DFT results

We ran r2SCAN+rVV10 on the (111) surface of Cs2HgSbBr6 (Fm-3m) and found that its surface energy σ is 0.07 J m-2.
When orthorhombic Sc4Bi3Te (Cmmm) is calculated with r²SCAN, the B_0 is 64 GPa.
We ran HSE on pyrite-type zinc diselenide (Pa-3) and found that its lattice contribution to the thermal conductivity at 300 K, maximum over all directions (Boltzmann transport, HSE06) is 1.49 W/(m·K).
When monoclinic Bi2(SeO3)3 (bismuth selenite) (P2_1/c) is calculated with Boltzmann equation in r2SCAN, the fractional contribution of intermode tunnelling to κ_ph at T = 300 K from the phonon Boltzmann equation in r2SCAN is 36.32 % and the mode-averaged phonon linewidth normalized by frequency at 300 K with the r2SCAN meta-GGA is 3.8 %.